Computed values

Ca$_{5}$Ge$_{3}$O$_{11}$ (space group P$\bar{1}$) / r²SCAN / C$_{45}$ 18.9 GPa / C$_{46}$ 0.8 GPa / C$_{56}$ -2.1 GPa